Computed values

CoFe₂Mn₂ (I4/mmm); HISS; density of states within about 0.4 eV of the Fermi level 0.269 states/eV per atom; spin polarisation near the Fermi level -21.77 %; largest spin moment on one atom 3.713 μB